Compound & Space group & Case & Method & Remark & ⁷⁵As A-tensor principal value closest to zero [MHz] & ⁷⁵As principal hyperfine coupling constant of intermediate magnitude [MHz] & ⁷⁵As hyperfine principal component Azz (largest in magnitude) [MHz] \\
\hline
zinc-blende GaAs & F-43m & Sn on Ga's site next to a vacancy of As, charge +1, spin 1/2, about Cs symmetry, nucleus: As with 4 Ga at 2.44 to 2.48 Å, 2.48 Å from the atom with the most spin, mean of 2 alike & HSE06 & this charge is never the stable one; the isotropic part lacks core polarization; in a test radical the isotropic part was over 25% off the all-electron value & 99.9 & 104 & 153 \\